We ran GGA-PBEsol on the (11-20) facet of rhombohedral ordered HgSe0.4Te0.6 (R3m, #160) (d_slab = 9.0 Å) and found that its ionization energy is 5.03 eV.
We ran DFT-LDA on the (100) facet of orthorhombic ordered Hf0.5Zr0.5As2 (Pmn21, #31) (d_slab = 3.6 Å) and found that its surface formation energy is 1.21 J m⁻².
When the (001) facet of rock salt ScN (d_slab = 6.8 Å) is calculated with GGA-PBE, the EA is 3.32 eV.
We ran PET-OMAD-S (machine-learned potential) on In8Sb3PAs4 (R3m) and found that its average volume per atom is 30.2 Å³/atom.
We ran GGA-PBEsol on Ta2NbN5 (Cmc21) and found that its ΔE_mix vs. Cmcm Ta3N5 and Cmcm Nb3N5 is -0.702 meV per atom and its direction-averaged hole mass m_h (harmonic mean) is 0.547 m_e.
We ran AM05 on the (100) facet of orthorhombic ordered MgS0.2Se0.6Te0.2 (Imm2, #44) (d_slab = 6.4 Å) (remark: doubtful: it includes the strain energy of another functional's geometry) and found that its surface formation energy is 0.49 J m⁻².
When the (001) facet of beta-SnF2 (d_slab = 16.5 Å) is calculated with GGA-PBE (remark: doubtful: the cells may differ in a second way, such as a distortion that only some of them made, so their differences needn't come from the stated change), the EA is 2.25 eV.
We ran GGA-PBE on the (0001) facet of hcp Ni (P63/mmc, #194) (d_slab = 10.2 Å) and found that its workfunction is 5.07 eV. As measured, Ni (Fm-3m) has a work function of 5.35 eV.
We ran GGA-PBEsol on Bi(Se) (site 4 of 5) in a sheet of Sn3SSe5 (1/15 substitution) (remark: doubtful: the moment doesn't fit the electron count, so bands are partly filled on this k-mesh) and found that its M_tot per cell is 0.778 μ_B and its maximum site-projected spin moment is 0.115 μ_B.
When monoclinic ordered Hf0.5Ti0.5Si (P21/m, #11) (+3% biaxial strain in the (100) plane, indexed on the ordered cell) is calculated with GGA-PBE, the density of states N(E) averaged over approximately E_F ± 0.4 eV is 0.408 states/eV per atom.
We ran r2SCAN+rVV10 on V(Ta)^× (site 2 of 3) in hexagonal Ta6AlSiC4 (P-6m2, #187) (supercell of 48 atoms) and found that its density of states N(E) averaged over approximately E_F ± 0.4 eV is 0.308 states/eV per atom.
When AlInN2 (P2/m) is calculated with B3LYP, the calculated electronic band gap is 3.29 eV. As measured, Al0.5In0.5N (alloy, wurtzite, P63mc) has an optical gap of 2.56 eV (film, sputtered on sapphire, degenerate n-type 10^20-10^21 cm-3, Burstein-Moss shifted).